At the LC-ωPBE-D3(BJ)/SMD//B3LYP-D4 level, Si-O scission of Si(CH₂CH₂CF₃)(OH)₂-OSiH₃ by OH⁻ in water, modelling a low-k film or a silane-derived monolayer (3 further explicit waters, etchant at 1 mol/L, associative path) (remark: this method missed its lab check; the change with temperature is unreliable) shows a log₁₀(k_TST/s⁻¹) per bond (80 °C, [etchant] = 1 M) of 3.1. At the LC-ωPBE-D3(BJ)/SMD//B3LYP-D4 level, the solution-phase (aqueous) cleavage of Ge-O in Ge(OH)₃-OH by the OH⁻ ion (3 further explicit waters, etchant at 1 mol/L, associative path) (remark: this method missed its lab check; the change with temperature is unreliable) shows a log₁₀(k_TST/s⁻¹) per bond (80 °C, [etchant] = 1 M) of 5.9. According to ωB97M-V/C-PCM//B3LYP-D4, the aqueous cleavage of the Si-O bond of Si(CH3)2(OH)-OSiH3 (a cluster model of a low-k organosilicate) by H2F3⁻ (3 further explicit waters, etchant at 1 mol/L, associative path) (remark: this method missed its lab check; the change with temperature is unreliable) has a log₁₀(k_TST/s⁻¹) per bond (80 °C, [etchant] = 1 M) of -0.4. According to LC-ωPBE-D3(BJ)/SMD//B3LYP-D4, the wet-etch step in which HF and H₃O⁺ in water jointly break the Sc-N bond of the ScN cluster model ScCl₂(H₂O)-NHSc(OH)₂(H₂O) (3 further explicit waters, etchant at 1 mol/L, its parts already together, a path on which the metal first binds the new group) (remark: this method missed its lab check; the change with temperature is unreliable; a structure keeps a stray imaginary mode; rough, as its top isn't a saddle; the metal has fewer neighbors than in many solids, so may react far more easily than its film; the metal may hold too few waters; ωB97M-V's barriers on metals are below measured ones; forms with a further bridge, which can be much lower, were left out) has a log₁₀(k_TST/s⁻¹) per bond (80 °C, [preassociated etchant] = 1 M) of 2.2.